Computed values

Crystal  Space group  System  Theory  Hole mass (harmonic mean over directions) [m_e]  Energy relative to the unstrained cell [meV/atom]  Mean in-plane stress, positive in tension [GPa]
LuScTa2O8  P2  -2.25% biaxial strain in the (001) plane, other dimensions held  GGA-PBEsol  2.241  15.57  -9.017